DFT results

1. Ta3N5 (space group Cmcm): hybrid DFT (HSE06) theoretical min. direct gap 2.48 eV
2. titanium orthosilicate (TiSiO<sub>4</sub>) (space group F-43m): G₀W₀@r2SCAN bandgap calculated with G0W0 7.49 eV
3. CrW<sub>3</sub> (space group Fm-3m), (221) face: DFT (r2SCAN) E<sub>vac</sub> − E<sub>F</sub> 4.28 eV
4. FeIr7 (space group Fm-3m): DFT (r2SCAN) crystallographic density D<sub>x</sub> 20.73 g cm⁻³, ΔE vs. competing phases -18 meV/atom, cohesive energy (E<sub>coh</sub>) 6.89 eV per atom, density of states at the Fermi level 0.73 per eV per atom
5. Sr2AuZn (space group Amm2): r2SCAN+rVV10 compression modulus 35 GPa
6. VNi15Sn4 (space group P4/mmm), (115) surface: DFT (r2SCAN) E<sub>ad</sub> (intact H<sub>2</sub>O, r2SCAN) -0.78 eV
7. BeBiHf (space group Cmcm): r2SCAN+rVV10 ΔH<sub>f</sub> -0.29 eV per atom
8. MnNbCl6 (space group P-31c): r2SCAN+U+rVV10 (remark: the magnetic order is undecided) site magnetic moment (max.) 4.48 μB, saturation magnetisation μ_0M_s 0.35 T, energy of the lowest non-ferromagnetic order relative to the ferromagnetic state 0.0 meV per magnetic atom